compound & symmetry & system & method & shortest iodine-rhodium distance [Å] & shortest iodine-aluminum distance [Å] & distance from I to the nearest ideal Al lattice site (vacant) [Å] \\
\hline
RhAl & Pm-3m, #221 & bound I–vacancy pair, with the vacancy on the Al site,, I coordination: 8 Rh + 6 Al & DFT (r2SCAN) & 2.69 & 3.04 & 0.00 \\